r2SCAN + SOC gives n-type carriers in beta-cuprous iodide (P6_3mc, no. 186) a Seebeck coefficient S at T = 300 K and doping concentration 1e+18 cm⁻³ of -278 μV K⁻¹, a Seebeck coefficient S at T = 300 K and doping concentration 1e+19 cm⁻³ of -110 μV K⁻¹ and a Seebeck coefficient S at T = 300 K and doping concentration 1e+20 cm⁻³ of -29 μV K⁻¹.
HSE gives DyCdGa (P-62m, no. 189) a σ/τ (undoped, 300 K) of 73 ×10¹⁸ per Ω m s, a σ/τ (undoped, 600 K) of 72 ×10¹⁸ per Ω m s and a σ/τ (undoped, 900 K) of 73 ×10¹⁸ per Ω m s.
r²SCAN predicts that B19 MoRh (Pmma, no. 51) has a vib. free energy (50 K) of 32 meV atom⁻¹, a vib. free energy (100 K) of 30 meV atom⁻¹, a vib. free energy (200 K) of 14 meV atom⁻¹, a vib. free energy (298 K) of -13 meV atom⁻¹, a vib. free energy (600 K) of -138 meV atom⁻¹ and a vib. free energy (1000 K) of -364 meV atom⁻¹.
HSE06 + SOC gives Bi2ZnPdO6 (R3, no. 146) a conductivity-to-relaxation-time ratio (undoped, a direction, 900 K) of 0.00031 ×10¹⁸ per Ω m s and an intrinsic c-axis conductivity normalised by the relaxation time τ at 900 K of 0.00037 ×10¹⁸ per Ω m s.
HSE06 + SOC gives n-type carriers in BaSbF5 (Pbcm, no. 57) a Seebeck coefficient S at T = 600 K and doping concentration 1e+18 cm⁻³ of -611 μV K⁻¹, a Seebeck coefficient S at T = 600 K and doping concentration 1e+19 cm⁻³ of -415 μV K⁻¹, a Seebeck coefficient S at T = 600 K and doping concentration 1e+20 cm⁻³ of -234 μV K⁻¹ and a Seebeck coefficient S at T = 600 K and doping concentration 1e+21 cm⁻³ of -84 μV K⁻¹.
r²SCAN gives rubidium dysprosium sulfate (Pnna, no. 52) (T = 300 K) a frequency below which phonons contribute 50% of κL of 48 cm⁻¹ and a frequency below which phonons contribute 90% of κL of 129 cm⁻¹.
r2SCAN+U predicts that Sr3MgCoO6 (C2/c) has an average Sr vibrational frequency ωav of 154 cm⁻¹, an average Mg vibrational frequency ωav of 309 cm⁻¹, an average Co vibrational frequency ωav of 343 cm⁻¹ and an average O vibrational frequency ωav of 394 cm⁻¹.
r²SCAN gives M'-YTaO4 (P2/c) an averaged Y self-IFC of 218 N/m, an averaged Ta self-IFC of 591 N/m and an averaged O self-IFC of 232 N/m.
r²SCAN gives ordered In0.5Al0.5F3 (P-31c, no. 163) a max. polar LO freq. of 723 cm⁻¹.
r²SCAN gives YAg(CO3)2 (C2/c) (remark: without LO-TO splitting) an ω_max(Γ) of 1560 cm⁻¹.
r²SCAN gives rhodium monoboride (P6_3/mmc, no. 194) a Tc with μ* = 0.10 of 0.00 K and a Tc with μ* = 0.16 of 0.00 K.
r2SCAN+rVV10 gives Hg2Ge2As3P (C2) (at 600 K) (remark: metallic, and in good metals electrons carry most of the heat; the lattice part leaves out scattering by electrons, so may be too high) an intragranular κ_lat along the a axis (grain size 100 nm) of 0.47 W/(m·K), a grain-interior phonon thermal conductivity parallel to b at 100 nm grain size of 0.46 W/(m·K) and an intragranular κ_lat along the c axis (grain size 100 nm) of 0.47 W/(m·K).